DFT results

Task: estimate the HSE result for Be3Ba3As2PH3 (space group R3, no. 146) ((10-10) in-plane biaxial strain of +2.4%) (remark: doubtful: two programs disagree under PBEsol).
Answer: energy relative to the unstrained cell 7.702 meV/atom